Computed values

crystal  symmetry  functional  fully spin-polarised energy range at the top of the valence band [eV]  spin splitting between the conduction band edges [eV]
Pa3NaRb3Se8  R-3m  r2SCAN+rVV10  1.43  0.33
NpUSr2S6  P2_1/c  r2SCAN+rVV10  1.47  1.01
Cs3Pm3PaS8  R-3m  r2SCAN+rVV10  2.23  0.07
NpCe3Rb3S8  R-3m  r2SCAN+rVV10  2.02  0.77